crystal	space group	functional	remark	E_f [eV atom⁻¹]
YAsO3	R3m, No. 160	rSCAN	doubtful: it includes the strain energy of another functional's geometry	-2.6